With GGA-PBEsol, we obtain for InO<sub>6</sub>Sc<sub>3</sub> (Pc) (remark: doubtful: it includes the strain energy of another functional's geometry) an enthalpy of formation of -3.07 eV atom⁻¹.
Calculations on ordered Sn<sub>0.25</sub>Si<sub>1.25</sub>Ge<sub>0.5</sub>C (P3m1) with PET-OMAD-S (machine-learned potential) yield an enthalpy of formation of 0.28 eV atom⁻¹.
With GGA-PBEsol, we obtain for As<sub>2</sub>Ni<sub>6</sub>P (P-6) an enthalpy of formation of -0.33 eV atom⁻¹.
Calculations on ordered In<sub>0.4</sub>Ga<sub>0.2</sub>Al<sub>0.4</sub>P (R3m) with GGA-PBE yield an enthalpy of formation of -0.41 eV atom⁻¹.
With GGA-PBE, we obtain for cubic spinel zinc indium sulfide an enthalpy of formation of -0.62 eV atom⁻¹.
Calculations on CoCuTi<sub>2</sub> (P2<sub>1</sub>/m) with PET-OMat-S (machine-learned potential) yield an enthalpy of formation of -0.17 eV atom⁻¹.
Calculations on B<sub>2</sub>K<sub>3</sub>Nb<sub>3</sub>O<sub>12</sub> (P-62m) with GGA-PBE (remark: doubtful: it includes the strain energy of another functional's geometry) yield an enthalpy of formation of -2.54 eV atom⁻¹.
Calculations on Hf<sub>3</sub>MoN<sub>6</sub>Ti<sub>2</sub> (P-62m) with PET-MAD-S 1.6 (machine-learned potential) yield an enthalpy of formation of -1.68 eV atom⁻¹.
Calculations on a sheet of MoReS4 (Pm) (1 layer) with PBE+D3(BJ) yield an enthalpy of formation of -0.60 eV atom⁻¹.
Calculations on ordered In<sub>0.5</sub>Ga<sub>0.5</sub>P<sub>0.25</sub>As<sub>0.5</sub>Sb<sub>0.25</sub> (Pm) with GGA-PBEsol yield an enthalpy of formation of -0.17 eV atom⁻¹.
Calculations on ordered LiMg<sub>0.5</sub>Zn<sub>0.25</sub>Cd<sub>0.25</sub>Ag<sub>2</sub> (P2/m) with GGA-PBE yield an enthalpy of formation of -0.21 eV atom⁻¹.
With GGA-PBEsol, we obtain for AlAs<sub>3</sub>B<sub>3</sub>Sb (R3m) an enthalpy of formation of 0.21 eV atom⁻¹.
With SevenNet-0 (machine-learned potential), we obtain for BiGaNi<sub>2</sub> (Pmn2<sub>1</sub>) an enthalpy of formation of -0.18 eV atom⁻¹.
With GGA-PBE, we obtain for Co<sub>4</sub>CuNi (Cm) an enthalpy of formation of 0.05 eV atom⁻¹.
With revPBE, we obtain for ZrSi2N4 (Fd-3m) (remark: doubtful: it includes the strain energy of another functional's geometry) an enthalpy of formation of -0.92 eV atom⁻¹.
With GGA-PBEsol, we obtain for Al3InAsSb3 (Pm) an enthalpy of formation of -0.14 eV atom⁻¹.
Calculations on TaVTeSe7 (P1) with PET-OMat-S (machine-learned potential) yield an enthalpy of formation of -0.42 eV atom⁻¹.
Calculations on YLuCl6 (C2) with DFT-LDA (remark: doubtful: it includes the strain energy of another functional's geometry) yield an enthalpy of formation of -2.46 eV atom⁻¹.
Calculations on ordered HfSe<sub>0.75</sub>S<sub>1.25</sub> (Cm) with DFT-LDA (remark: doubtful: it includes the strain energy of another functional's geometry) yield an enthalpy of formation of -1.55 eV atom⁻¹.
Calculations on IrO<sub>8</sub>Ru<sub>3</sub> (Pmmm) with DFT-LDA (remark: doubtful: it includes the strain energy of another functional's geometry) yield an enthalpy of formation of -1.35 eV atom⁻¹.
With DFT-LDA, we obtain for Se<sub>4</sub>SnTi (P2<sub>1</sub>/m) (remark: doubtful: it includes the strain energy of another functional's geometry) an enthalpy of formation of -0.69 eV atom⁻¹.
With DFT-LDA, we obtain for NiPdSi<sub>2</sub> (Pmn2<sub>1</sub>) (remark: doubtful: it includes the strain energy of another functional's geometry) an enthalpy of formation of -0.56 eV atom⁻¹.
Calculations on GeSi5 (P2/m) with r2SCAN meta-GGA yield an enthalpy of formation of 0.01 eV atom⁻¹.
With MACE-MPA-0 (machine-learned potential), we obtain for HfSnO4 (I41/amd) an enthalpy of formation of -2.50 eV atom⁻¹.